crystal  symmetry  functional  remark  mass per unit volume [g/cc]  average nearest-neighbour interatomic distance [Å]  lattice parameter a [Å]  unit-cell parameter c [Å]  mean distance d_avg of the 8 nearest atoms from the Cr site [Å]
ZrCrCu  P4/nmm  r2SCAN  not the ground state; doubtful  7.512  2.601  2.963  10.41  2.475